DFT results

Compound; System; Theory; Remark; Result
elementary step CH3C(CH)N* + * → CH3CCH* + N* on Mo3Si(110) with Si termination; -; optB88-vdW//rev-vdW-DF2; the same calculation in rev-vdW-DF2 missed its lab check; reaction barrier measured from the adsorbed reactant 1.35 eV
AlN(10-10) with NH2 on every surface Al and H on every surface N, one per atom; "reaction N-AlMe(OiPr)* + NH3 → N-Al(NH2)(OiPr)* + CH4 (co-reactant's ligand exchange; following N-H* + AlMe2(OiPr) → N-AlMe(OiPr)* + CH4; the grafted Al is bonded to one N and one NH2 of the surface), 0.93 nm² simulation cell"; RPBE//r2SCAN+rVV10; "r2SCAN+rVV10 missed its lab check on barriers; a lower path may exist"; "barrier height referenced to the adsorbed state 2.12 eV; relative energy of the transition state (zero = separated reactants) 2.10 eV; E_a,rev (from adsorbed products) 2.78 eV"